| compound | space group | case | functional | remark | typical Nb–Nb nearest-neighbor distance [Å] | typical distance d(Nb–Al) to the closest Al atom [Å] | typical Al–Al nearest-neighbor distance [Å] |
|---|---|---|---|---|---|---|---|
| niobium trialuminide (Al3Nb) | I4/mmm, tetragonal | anti-site disordering, D0₂₂ structure, long-range order parameter S = 0.00, with 1 for perfect order and 0 for a random alloy | DFT (PBEsol) | a cell changed shape, which a film might not allow | 2.84 | 2.76 | 2.77 |